Simulation summary

orthorhombic HoAlB4 in #65
functional: phonons alone in PBEsol, at 300 K
mean free path of electrons at 300 K: 24.0 nm

hexagonal RaLa4Si3O13 in #173
functional: r2SCAN meta-GGA
net moment: 0.0 μB/atom

monoclinic Ag3Cu8AuO6 in #12, (20-3) face
functional: r²SCAN+U
surface energy: 0.5 J/m2

trigonal MgSi12C12 in #156
functional: HSE06 hybrid DFT
volume: 10 Å³/atom

Lu4HfO8 in Cmc21
functional: r2SCAN meta-GGA
net moment: 0.0 μB/atom

orthorhombic CsZnScS3 in #63
functional: r²SCAN+rVV10
remark: with a line 91% as strong at 223 cm⁻¹
frequency of the strongest infrared line: 201 cm⁻¹

BaSnIr2O6 in R-3
functional: HSE06 hybrid DFT
calculated least direct gap: 3.04 eV
density: 7.72 g/cm³
energy above competing phases: 20 meV/atom

tetragonal HfSnGeO6 in #102
functional: r2SCAN meta-GGA
net moment: 0.0 μB/atom

MoSiSe2S2 in P3m1
functional: a fit to the RPA's screening (on r²SCAN's bands)
inverse range of the screening: 1.32 Å⁻¹

orthorhombic Na3CuSn2Ge2 in #59, (210) face
functional: r2SCAN meta-GGA
surface energy: 0.3 J/m2

tetragonal Li3MgHf8Zr4N16 in #139
functional: DFT (PBEsol)
calculated band gap: 0.0 eV

Cs4Cd3Te7 in Cm
functional: an independent-particle absorption spectrum (r²SCAN+rVV10, shifted to HSE06's gap)
calculated height of the onset of absorption above the band gap: 0.09 eV
birefringence at 589 nm: 0.424
refractive index at 589 nm: 2.63

tetragonal lithium tetrathiophosphate (Li3PS4) in #121, (101) face
functional: r2SCAN meta-GGA
surface energy: 0.3 J/m2

Ba4YBi2TaO12 in P2/m, gap: HSE06, wavelength: 589, thickness: 500
functional: r²SCAN with independent particles and HSE06's gap, at long wavelengths
long-wave refractive index by independent particles: 2.17
long-wave birefringence by independent particles: 0.162

SmMn2O5 in Pbam
functional: PBEsol+U
electronic permittivity: 6.29
lowest optical vibration at Γ: 101 cm⁻¹
highest vibration at Γ, with the longitudinal shift: 688 cm⁻¹
lowest polar vibration: 152 cm⁻¹
static birefringence: 0.49

hexagonal LaTa3O6 in #193
functional: r2SCAN meta-GGA
net moment: 0.0 μB/atom

triclinic bismuth chromite (BiCrO3) in #2
functional: r²SCAN+U
net moment: 0.0 μB/atom
experiment: BiCrO3 (C2/c): saturation moment per atom 0.01 μB (in a saturating field, approximate weak net moment of antiferromagnet, below 120 K)

orthorhombic SnSiO4 in #63
functional: r2SCAN meta-GGA
volume: 12 Å³/atom

TlGaAl2As4 in I-42m, wavelength: 630, thickness: 600, diameter: 10, bias: 0.5, gap: HSE06, bands: semilocal
functional: a photodiode's simulation (drift-diffusion, with HSE06's gap and AMSET on r²SCAN's bands)
photodiode bandwidth: 71.93 GHz
quantum efficiency at 630 nm: 99 %
bandwidth-efficiency product: 71.02 GHz
saturation current density: 10048.5 A/cm²

rhombohedral CuSbI in #166
functional: optB88-vdW
density: 5.68 g/cm³
energy above competing phases: 84 meV/atom

zinc-blende CdTe in F-43m, temperature: 300
functional: r²SCAN+rVV10
lattice thermal conductivity along c at 300 K by the Boltzmann equation in r2SCAN: 5.60 W/(m K)
experiment: thermal conductivity 0.06 W/(cm K) (300 K)

defect chalcopyrite cadmium aluminum sulfide in #82
functional: r²SCAN, Reuss's bound at 300 K
Reuss bulk modulus at 300 K by r2SCAN: 42.8 GPa
experiment: bulk modulus 44.6 GPa (tetragonal)

TiSnO4 in Cmmm
functional: r2SCAN meta-GGA
calculated least direct gap: 2.20 eV

tetragonal CuHgCdAlTe4 in #82, bands: hse06, direction: fastest, kelvin: 300, field: 100, length: 50
functional: ensemble Monte Carlo (on r²SCAN's valleys corrected by HSE06)
maximum drift velocity of electrons: 1.32 10⁷ cm/s
field at which electrons reach 90% of their maximum velocity: 8.2 kV/cm
field at the electrons' peak velocity: 11 kV/cm
fall of the electrons' velocity between the field of its maximum and twice that field: 21 %
drift velocity of electrons at 100 kV/cm: 0.60 10⁷ cm/s
mean energy of electrons at 100 kV/cm: 0.685 eV

orthorhombic Cs2AgSbTe4 in #70
functional: r²SCAN+rVV10
energy of formation: -0.6 eV/atom

orthorhombic Rh3(AsO4)(PO4)2 in #63
functional: HSE06 hybrid DFT
calculated band gap: 2.4 eV

monoclinic MgGa2Se2S2 in #5
functional: ensemble Monte Carlo (on r²SCAN's valleys corrected by HSE06)
mean velocity of electrons over their first 50 nm at 100 kV/cm: 1.65 10⁷ cm/s
drift velocity of electrons at 100 kV/cm: 1.43 10⁷ cm/s

orthorhombic Tl2Si2O5 in #60
functional: HSEsol
volume: 17 Å³/atom

Co3Sn3Ge3IrTe6 in R-3
functional: r2SCAN meta-GGA
density: 7.75 g/cm³
energy above competing phases: 12 meV/atom
cohesive energy: 3.75 eV/atom

monoclinic Li4C3 in #12
functional: a learned potential, on a structure that the potential relaxed and DFT didn't
volume by a learned potential, on a structure that it relaxed and DFT didn't: 9.64 Å³ per atom
formation energy by a learned potential, on a structure that it relaxed and DFT didn't: -0.106 eV per atom
energy above rivals by a learned potential, on a structure that it relaxed and DFT didn't: 11 meV per atom

cubic CoBe4Al in #216
functional: r2SCAN meta-GGA
density: 3.88 g/cm³
energy above competing phases: -140 meV/atom
cohesive energy: 4.24 eV/atom

MgZr3 in Pm-3m
functional: r2SCAN meta-GGA
volume: 22 Å³/atom